DFT results

With PBEsol ΔSCF on r²SCAN+rVV10 geometries, we obtain for a surface Al atom (bonded to 3 O, and to O of the adsorbate; 0.3 Å above the adsorbate-free surface's top heavy atom) beside intact adsorbed iPrOH on clean (0001) face of Al2O3 in the alpha phase (surface concentration Γ = 0.73 nm⁻²) (remark: its calibration, in a metal, may not carry over) a core-level Al 2p3/2 binding energy (from the vacuum level of the adsorbate-free surface, calibrated to one measured line) of 78.47 eV.